DFT results

| formula | system | functional | remark | result |
|---|---|---|---|---|
| reaction Ru(cod)* + O* → Ru(cyclo[CCH2CH2CHCHCH2CH2CH])* + OH* on Ru(0001) | cod: 1,5-cyclooctadiene | harmonic transition-state theory on r²SCAN+rVV10//rev-vdW-DF2 | the same calculation in rev-vdW-DF2 missed its lab check on barriers | log10 of the forward rate constant in site⁻¹ s⁻¹ at 200 °C and unit coverages 0.4; log10 of the forward rate constant in site⁻¹ s⁻¹ at 300 °C and unit coverages 2.6; log10 of the forward rate constant in site⁻¹ s⁻¹ at 400 °C and unit coverages 4.1; base-10 logarithm of the per-site reverse rate constant in s⁻¹ at 300 °C and unit coverages 4.5 |
| the reaction SiH3OH* → SiH2OH* + H* on Mo(110) | - | harmonic transition-state theory on rev-vdW-DF2 | this method missed its lab check on barriers; it probably has a faster way to split | log10 of the rate constant of the forward reaction in s⁻¹ at 200 °C 10.8; log10 of the rate constant of the forward reaction in s⁻¹ at 300 °C 11.0; log10 of the rate constant of the forward reaction in s⁻¹ at 400 °C 11.2; base-10 logarithm of the per-site reverse rate constant in s⁻¹ at 300 °C and unit coverages 7.7; log10 of the reaction probability per gas-surface collision at 300 °C 0.0 |
| dissociation step *RhH(PF3)4 → *RhH(PF3)3 + *PF3 on P/Rh(111) with 5.1 P atoms per nm² already on the surface | 1.57 nm² cell | harmonic transition-state theory on r²SCAN+rVV10//rev-vdW-DF2 | the same calculation in rev-vdW-DF2 missed its lab check on clean surfaces' barriers; the slab's lower magnetic state isn't used | log10 of the rate constant of the forward reaction in s⁻¹ at 200 °C 2.4; log10 of the rate constant of the forward reaction in s⁻¹ at 300 °C 4.3; log10 of the rate constant of the forward reaction in s⁻¹ at 400 °C 5.7; log10 of the reaction probability per gas-surface collision at 300 °C -7.7 |
| H abstraction from adsorbed SiHOC(CH3)(CHC(CH3)(O)), giving SiOC(CH3)(CHC(CH3)(O))* + H*, on Ir(111) | - | harmonic transition-state theory on optB88-vdW//rev-vdW-DF2 | the same calculation in rev-vdW-DF2 missed its lab check on barriers | log10 of the rate constant of the forward reaction in s⁻¹ at 200 °C 9.2; log10 of the rate constant of the forward reaction in s⁻¹ at 300 °C 9.9; log10 of the rate constant of the forward reaction in s⁻¹ at 400 °C 10.4; base-10 logarithm of the per-site reverse rate constant in s⁻¹ at 300 °C and unit coverages 10.0 |